Within r2SCAN+D3(BJ)-ATM+SOC, the (1 0 0) surface plane of Th₂Pd₂In [P4/mbm, no. 127] (film thickness 15.6 Å) (remark: doubtful: it includes the strain energy of another functional's geometry) is found to have a surface energy of 1.76 J m-2.